Calculated properties

When CHCHC(CHC)CHC adsorbed on Co(0001) is calculated with rev-vdW-DF2, the shortest adsorbate-to-substrate C–Co bond distance is 1.83 Å and the longest intra-adsorbate C-C bond length is 1.47 Å.